{"compound": "Sn2TiO4 (tin titanium oxide)", "space_group": "P42/mbc", "system": "Br on the O site (next to 1 Sn and 2 Ti), 1 in 16", "method": "r2SCAN+D3(BJ)-ATM", "net spin magnetisation per cell [μ_B]": 1, "maximum site-projected spin moment [μ_B]": 0.358}
{"compound": "YBiCl6 (yttrium bismuth chloride)", "space_group": "C2", "system": "Se on the Cl site (site 2 of 3), 1 in 24", "method": "rVV10", "net spin magnetisation per cell [μ_B]": 1, "maximum site-projected spin moment [μ_B]": 0.659}
{"compound": "L12 CrPd3", "system": "neutral interstitial H atom, 32-atom cell", "method": "hybrid DFT (HSE06)", "net spin magnetisation per cell [μ_B]": 0.000, "maximum site-projected spin moment [μ_B]": 3.735}
{"compound": "Al7P4As3", "space_group": "P1", "system": "neutral interstitial P, 28-atom cell", "method": "optB88-vdW", "remark": "doubtful: the moment doesn't fit the electron count, so bands are partly filled on this k-mesh", "net spin magnetisation per cell [μ_B]": 0.667, "maximum site-projected spin moment [μ_B]": 0.214}
{"compound": "rutile-type NiF2", "system": "O on the F site, 1 in 16", "method": "BEEF-vdW", "net spin magnetisation per cell [μ_B]": 1, "maximum site-projected spin moment [μ_B]": 1.640}
{"compound": "SnBr2 (tin bromide)", "space_group": "P63/m", "system": "neutral interstitial Br, 36-atom cell", "method": "DFT (r2SCAN)", "net spin magnetisation per cell [μ_B]": 1, "maximum site-projected spin moment [μ_B]": 0.219}
{"compound": "1T-PtS2", "space_group": "P-3m1", "system": "Bi on the Pt site, 1 in 9", "method": "rVV10", "remark": "doubtful: the moment doesn't fit the electron count, so bands are partly filled on this k-mesh", "net spin magnetisation per cell [μ_B]": 0.828, "maximum site-projected spin moment [μ_B]": 0.072}
{"compound": "Cr3AgO8 (chromium silver oxide)", "space_group": "P-1", "system": "Mo on the Cr site (6-fold site), 1 in 9", "method": "DFT (PBEsol)", "remark": "doubtful: it relaxed to a cell whose proportions differ from the given one's by over 8%", "net spin magnetisation per cell [μ_B]": 4.01, "maximum site-projected spin moment [μ_B]": 2.035}
{"compound": "stannite-type Cu2ZnGeS4", "system": "Nb on the Ge site, 1 in 5", "method": "DFT (r2SCAN)", "net spin magnetisation per cell [μ_B]": 1, "maximum site-projected spin moment [μ_B]": 0.646}
{"compound": "Zn3Mo2O9", "space_group": "P21/m", "system": "As substituting for O (site 7 of 7), 1 in 18", "method": "DFT (PBEsol)", "net spin magnetisation per cell [μ_B]": 1, "maximum site-projected spin moment [μ_B]": 0.317}
{"compound": "CaIrO3-type MgGeO3", "system": "Au on the Ge site, 1 in 6", "method": "PBEsol+SOC", "remark": "doubtful: the moment doesn't fit the electron count, so bands are partly filled on this k-mesh", "net spin magnetisation per cell [μ_B]": 0.858, "maximum site-projected spin moment [μ_B]": 0.330, "largest magnitude of the atomic orbital moment μL [μ_B]": 0.070}
{"compound": "Zr2Sn2S3Se5", "space_group": "P3m1", "system": "neutral Sn-on-Se antisite defect (site 5 of 5), 36-atom cell", "method": "DFT-LDA", "remark": "doubtful", "net spin magnetisation per cell [μ_B]": 0.000}
{"compound": "RbBC4N4", "space_group": "I41/a", "system": "neutral C-on-B antisite defect, 40-atom cell", "method": "vdW-DF-cx", "net spin magnetisation per cell [μ_B]": 1, "maximum site-projected spin moment [μ_B]": 0.071}
{"compound": "Ru-Al compound RuAl2", "space_group": "I4/mmm", "system": "Ni on the Al site, 1 in 18", "method": "r2SCAN+rVV10", "remark": "doubtful", "net spin magnetisation per cell [μ_B]": 0.111, "maximum site-projected spin moment [μ_B]": 0.106}
{"compound": "Ba4Mg2AsO5", "space_group": "C2", "system": "close pair", "method": "DFT (r2SCAN)", "remark": "doubtful", "net spin magnetisation per cell [μ_B]": 0.500, "maximum site-projected spin moment [μ_B]": 0.155, "pair association energy (negative favors association) [eV]": -3.571}
{"compound": "2H-WSe2", "system": "Fe on the W site, 1 in 8", "method": "DD-r2SCANH", "net spin magnetisation per cell [μ_B]": 2, "maximum site-projected spin moment [μ_B]": 2.906}